* rhombohedral In5N2PAs2(11-20) slab (R3m), film thickness 7.9 Å: HSE06 calculated minimum direct band gap 1.070 eV
* tetragonal HoPO4 (I41/amd): r2SCAN+SOC magnetic moment per atom 0.66 μB per atom
* MoWIn2O8 (P-1): HSE06 magnetic moment per atom 0.17 μB per atom
* orthorhombic VAlF5(001) slab (Immm), film thickness 7.6 Å: HSEsol calculated energy band gap 4.12 eV
* monoclinic ScCuSSe(100) slab (C2/m), film thickness 6.2 Å: HSE06+BSE E_b (lowest direct exciton) 0.612 eV
* monoclinic Sc5SiSe2S3 (C2/m): MACE-MPA-0 (machine-learned potential) Hill shear modulus 49.15 GPa, polycrystalline Young's modulus (Hill) 118.1 GPa, frequency of the highest optical mode at Γ in the computed cell 364.3 cm-1, ΔE_mix vs. C2/m Sc5SiSe5 and C2/m Sc5SiS5 12.09 meV per atom, Poisson's ratio (Hill) 0.202, polycrystalline P-wave velocity 5.958 km/s
* LiGaI4 (I-4), neutral Ga vacancy, 48-atom cell: r2SCAN average displacement of first-nearest-neighbor atoms away from the defect site -0.322 Å, largest displacement of a host atom 0.910 Å
* tetragonal Ba4Sr3CaBi4 (I-42m): PET-OMat-S (machine-learned potential) formation energy -0.72 eV per atom
* orthorhombic NaLi2AgI4 (Aem2): r2SCAN atomic volume 36.1 A^3/atom
* orthorhombic Ni5Ge(010) slab (Cmmm), film thickness 5.2 Å: r2SCAN vacuum work function 4.93 eV
* La2Ir4CuGa3 (P-4m2), neutral Cu interstitial, 30-atom cell, from the pure elements: PBEsol energy of formation 1.44 eV
* LiAuP2 (C2/m), (010) surface, 14.5 Å film: PBEsol surface energy γ 0.88 J/m²
* tetragonal Ti3CN2(001) slab (P4/nmm), film thickness 12.7 Å: HSE06 calculated energy band gap 0.00 eV
* tetragonal ScTaGa (P4/nmm), Sn on the Ga site (Sn_Ga), 1 of 8 replaced: PBEsol electronic DOS in a window of about ±0.4 eV centered on the Fermi energy 0.706 states/eV per atom
* hexagonal YScCSe(11-20) slab (P63mc), film thickness 3.6 Å: PET-OMat-S (machine-learned potential) surface energy γ 0.90 J/m²
* Fr2HCl (R-3m), (10-10) surface, 8.2 Å film: HSE06 calculated energy band gap 2.34 eV
* CdMnBr4 (R-3m), Au substituting for Mn, 1 in 4: BEEF-vdW net magnetic moment of the simulation cell (spin only) 16 μ_B, largest atomic spin magnetic moment 4.483 μ_B
* tetragonal SrZnCl4 (I41/a): SevenNet-0 (machine-learned potential) K_0 33 GPa
* tetragonal Fe2CoAl4 (I4/mmm), neutral Co-site vacancy (V_Co), 28 atoms per supercell: r2SCAN average displacement of first-nearest-neighbor atoms away from the defect site 0.005 Å, largest displacement of a host atom 0.051 Å
* monoclinic SrP2 (P21/c), Te on the P site (Te_P) (site 2 of 3), 1 of 24 replaced: r2SCAN energy of substitution 0.84 eV
* tetragonal Hf3ZrRh2 (P4/mmm): r2SCAN+D3(BJ)+SOC (remark: doubtful: it includes the strain energy of another functional's geometry) formation energy -0.62 eV per atom
* tetragonal AgCd2AlSe4 (I-42m): HSE06 atomic volume 26.9 A^3/atom
* tetragonal Al4PAs2Sb(100) slab (I-42m), film thickness 11.5 Å: HSE06 ionization potential (IP) 5.32 eV
* cubic TiAuAl(110) slab (F-43m), film thickness 6.4 Å: LDA (remark: doubtful: it includes the strain energy of another functional's geometry) surface energy γ 2.19 J/m²
* high-pressure clinoenstatite (MgSiO3), As on the Si site (As_Si), 1 of 8 replaced: r2SCAN+rVV10 net magnetic moment of the simulation cell (spin only) 1 μ_B, largest atomic spin magnetic moment 0.259 μ_B
* trigonal Zr2TiVS8 (P-3m1), neutral S-site vacancy (v_S) (site 1 of 4), 36-atom simulation cell, with respect to the elemental phases: r2SCAN+D3(BJ) energy of formation 1.98 eV
* α-B, Li at a substitutional site (Li_B) (6-fold site), 1 of 48 replaced: HISS calculated widest gap in the density of states around E_F 0.992 eV, calculated energy of the lowest unoccupied state relative to the highest occupied state 0.992 eV [experimental value: undoped B (β-B, R-3m): band gap = 1.5 eV]
* ScHfN2 (R-3m), (11-20) surface, 4.8 Å film: HSE06 (remark: doubtful: it includes the strain energy of another functional's geometry) surface energy γ 3.24 J/m²
* rhombohedral GaAl6As7 (R3), neutral As-site vacancy (V_As) (site 2 of 3), 56 atoms per supercell: r2SCAN+rVV10 net magnetic moment of the simulation cell (spin only) 1 μ_B, largest atomic spin magnetic moment 0.212 μ_B
* orthorhombic Cd2ZnS2Te(100) slab (Imm2), film thickness 8.3 Å: LDA ionization potential (IP) 5.74 eV
* orthorhombic HfAl3 (Fmmm): LDA electronic DOS in a window of about ±0.4 eV centered on the Fermi energy 0.351 states/eV per atom
* monoclinic Ag2Cu2TeO6(010) slab (C2/m), film thickness 13.2 Å: HSE06 (remark: not the ground state) magnetic moment per atom 0.18 μB per atom